Simulation summary

crystal; space group; system; theory; result
Cs2CdGeSe4; C2/c; -; HSE06; theoretical VBM–CBM gap 2.05 eV
(110) Lu2Sc4SiS5 surface; Cmcm; -; r2SCAN; E_vac − EF 2.82 eV
vanadium beryllium silicide V2BeSi3; C2221; (130) surface; r2SCAN; surface energy γ 2.14 J/m²
TlPb6BiNiSi6O21; R32; -; r2SCAN; mean atomic volume 14.7 Å³ per atom
InMoS2; P-6m2; -; LDA; mean atomic volume 19.1 Å³ per atom
copper zinc titanium oxide CuZnTiO4; Imma; -; r2SCAN+U, with HSE06's ε∞; "highest phonon frequency at Γ with the non-analytical term correction 698 cm^-1; birefringence Δn at zero frequency 7.77"
ScCoSn; P-62m; -; r2SCAN; magnetization M 0.00 Bohr magnetons per atom
Li5Sc4NbRh4CdSn5; I-4; -; r2SCANh; enthalpy of formation -0.76 eV/atom
tin germanide Sn17Ge6; I-43m; temperature: 300, bands: hse06, carriers: holes, doping: 19; strained cells' levels (r2SCAN, without spin-orbit coupling); DP constant for holes 1.7 eV
(001) intermetallic AgZn3 surface; Pmm2; -; r2SCAN; surface energy γ 0.88 J/m²
ScSbO3; R-3; -; r2SCAN+rVV10; enthalpy of formation -2.63 eV/atom
Sc6SbS4; Cmcm; -; r2SCAN; bulk modulus 92 GPa
palladium selenide Pd3Se4; C2/m; -; r2SCAN+rVV10; "current spin polarization (I_maj − I_min)/(I_maj + I_min) 0.00 %; root-mean-square band velocity at EF 4.84 10⁵ m/s; smallest unscreened plasma frequency for any polarisation direction 2.89 eV; bulk resistivity times mean free path, ρ0λ 20.6 10⁻¹⁶ Ω m²; (ρλ)_min (best transport axis) 15.4 10⁻¹⁶ Ω m²; product of bulk resistivity and mean free path along the least favourable axis 28.5 10⁻¹⁶ Ω m²"
Ag3NOF8; P4/n; (100) surface; r2SCAN+rVV10; surface energy γ 0.34 J/m²
cesium tin antimonide CsSnSb; P63mc; -; r2SCAN+rVV10; magnetization M 0.00 Bohr magnetons per atom
(0001) Sb6Te13 surface; R-3m; -; r2SCAN+rVV10; surface energy γ 0.17 J/m²